Calculated properties

rev-vdW-DF2 gives OOH adsorbed on Ir(111) precovered with 9.7 O per nm² (1.03 nm² cell) (remark: the layer rearranges into a higher form than its reference, and a lower one may exist; the search may have missed a lower arrangement of the layer) a shortest bond from adsorbate O to surface Ir of 1.98 Å, a O-O bond length within the adsorbate of 1.44 Å and a O-H bond length within the adsorbate of 0.98 Å.